DFT results

Formula  Symmetry  Theory  Remark  B/G  P-wave velocity V_P [km s⁻¹]  Transverse wave speed c_T [km s⁻¹]  Mean sound velocity v_m [km s⁻¹]  θ_Debye [K]  κ_ph,min [W/mK]
FeRu₆Al₅  Cmmm, #65  r²SCAN  metallic, and in good metals electrons carry most of the heat  1.79  6.84  3.87  4.31  543  1.5
YTi₂Ir₂  I4/mmm, #139  r²SCAN  metallic, and in good metals electrons carry most of the heat  4.27  4.56  1.93  2.18  242  0.65